When BiS<sub>2</sub>SbSc<sub>4</sub> (C2/c) is calculated with r2SCAN+SOC (remark: doubtful: it includes the strain energy of another functional's geometry), the energy of mixing from Sc2SbS and Sc2BiS in the Pmmn structure is 1.575 meV/atom.